{"compound": "RuIr2NiSi8", "space_group": "Cm", "method": "PET-OMat-S (machine-learned potential)", "remark": "without LO-TO splitting", "highest Γ-point phonon frequency [1/cm]": 375}
{"compound": "Pb3AsPO8", "space_group": "R3m", "system": "at 2 GPa", "method": "DFT-r2SCAN", "effective mass of electrons [m0]": 0.60}
{"compound": "KCuTiN2", "space_group": "P-4m2", "system": "+1% biaxial strain in the (001) plane", "method": "PET-OMAD-S (machine-learned potential)", "minimum optical phonon frequency ω_min at the Γ point (imaginary modes negative) [1/cm]": 82.80}
{"compound": "Mo6Fe11C5", "space_group": "C2/m", "method": "DFT-PBE", "total magnetic moment per atom [μB/atom]": 0.26}
{"compound": "WNb3", "space_group": "P4/mmm", "system": "-0.8% biaxial strain in the (100) plane", "method": "DFT-r2SCAN", "cell volume per atom [Å^3/atom]": 17.3}
{"compound": "ordered Ga0.8Al0.2As0.4Sb0.6", "space_group": "R3m", "method": "PET-MAD-S 1.6 (machine-learned potential)", "C44 [GPa]": 29.86}
{"compound": "PbAl2B2O7", "space_group": "R32", "method": "DFT-r2SCAN", "theoretical density [g cm⁻³]": 3.858, "mean distance to the closest neighbouring atom [Å]": 1.551, "unit-cell parameter a [Å]": 4.933, "unit cell dimension c [Å]": 24.19, "avg. NN distance at the Pb site (6 neighbors) [Å]": 2.591}
{"compound": "TiMoN2", "space_group": "P-3m1", "system": "at 15 GPa", "method": "MACE-MPA-0 (machine-learned potential)", "minimum optical phonon frequency ω_min at the Γ point (imaginary modes negative) [1/cm]": 190.1}